When the neutral Rh_Mg defect in IrMgRhTi in F-43m (32-atom supercell, elemental reference states) is calculated with PET-OMAD-S (machine-learned potential), the defect formation energy is 1.6 eV. We ran OFR2 on the Sn_Sb defect in Ga2Hf5Sb in Fmmm (1-in-4 replacement) and found that its density of states within about 0.4 eV of the Fermi level is 0.990 states/eV per atom. We ran LDA on K2CuCoH6 in P-3m1 and found that its mean electron mass is 0.79 m_e. We ran SOGGA on the (010) surface of CdGaNO in Pca21 (13.8 Å film) and found that its electron affinity is 4.2 eV. When CuFePt in Imm2 is calculated with PBEsol, the energy of formation is -0.1 eV/atom. We ran r²SCAN on the Pb_Sb defect in SbSr4Te3 in Pm-3m (1-in-4 replacement) and found that its substitution energy is 1.1 eV. We ran r²SCAN on Co4CuPt5 in Cm and found that its density of states within about 0.4 eV of the Fermi level is 0.848 states/eV per atom, its spin polarisation near the Fermi level is -52.56 % and its largest spin moment on one atom is 2.181 μB. We ran r²SCAN on Mg substituting for Pb in pyrite-type PbO2 in Pa-3 (12.5% Mg) and found that its computed gap between filled and empty levels is 0.000 eV. We ran HSE06 on the (100) surface of Sb2Ti5Zn in I4/mcm (thickness t = 10.4 Å) (remark: doubtful: it includes the strain energy of another functional's geometry) and found that its surface energy is 1.6 J/m2. We ran vdW-DF-cx on the Ge_As defect in As2BaPt2 in I4/mmm (1-in-10 replacement) (remark: doubtful: it includes the strain energy of another functional's geometry) and found that its substitution energy is 0.1 eV. When GaHf6InN in P3m1 is calculated with PBEsol, the density of states within about 0.4 eV of the Fermi level is 0.835 states/eV per atom, the energy of mixing from Hf6In2N and Hf6Ga2N in the P-3m1 structure is 9.214 meV/atom and the highest zone-centre vibration of the computed cell is 506.1 cm⁻¹. We ran r2SCAN+D3(BJ) on the Bi_Ti defect in S3Ti in P2_1/m (1-in-8 replacement) and found that its lattice constant a is 5.015 Å, its lattice constant b is 3.486 Å, its lattice constant c is 8.962 Å, its mean distance from the doped site to its 8 nearest neighbours is 2.837 Å and its change in volume per atom is 5.590 %. When YScGe2 in Pmc21 is calculated with r²SCAN, the density of states within about 0.4 eV of the Fermi level is 0.459 states/eV per atom. When Au2Sn3 in R-3c is calculated with HSEsol+SOC, the computed band gap is 0.0 eV. We ran HSE06 on the (100) surface of CaGe2MnPd in I-4m2 (thickness t = 4.1 Å) and found that its density of states within about 0.2 eV of the Fermi level is 0.345 states/eV per atom and its largest spin moment on one atom is 4.393 μB. When a slab cut parallel to the (100) plane of In4N5Sc (thickness ≈ 7 Å, indexed as {310} in the underlying cubic cell, Ga substituted for the outermost In) is calculated with HSE06, the electron affinity is 4.7 eV. We ran HISS on the Pd_Ca defect in pyrochlore Ca2O7Ta2 (1-in-8 replacement) and found that its computed widest gap near the Fermi level is 3.268 eV and its computed gap between filled and empty levels is 3.268 eV. We ran HSE06 on the neutral As_Al defect (site 2 of 8) in Al8As5PSb2 in Pm (48-atom supercell, elemental reference states) (remark: doubtful: it includes the strain energy of another functional's geometry) and found that its defect formation energy is 2.7 eV. We ran LDA on the S_O defect in a sheet of Ge2O3 (1-in-18 replacement) and found that its computed widest gap near the Fermi level is 3.275 eV and its computed gap between filled and empty levels is 3.275 eV. We ran WC on the (100) surface of IrMgPtTi in I-4m2 (thickness t = 10.3 Å) and found that its density of states within about 0.2 eV of the Fermi level is 0.753 states/eV per atom. We ran r²SCAN on the (001) surface of Co5NiPt6 in Immm (thickness t = 5.6 Å) (remark: doubtful: it includes the strain energy of another functional's geometry) and found that its surface energy is 2.1 J/m2. When the (10-10) surface of Pb2S2SnTe in P-3m1 (thickness t = 7.4 Å) is calculated with PBEsol, the ionization energy is 5.1 eV. We ran PBEsol on the (11-20) surface of AuBa4Rh2Zn in P-6m2 (thickness t = 4.5 Å) and found that its density of states within about 0.2 eV of the Fermi level is 0.965 states/eV per atom. When the neutral B_i defect in LaO2SbY in I4mm (25-atom supercell, elemental reference states) is calculated with r2SCAN+SOC (remark: doubtful: it includes the strain energy of another functional's geometry), the defect formation energy is 1.6 eV.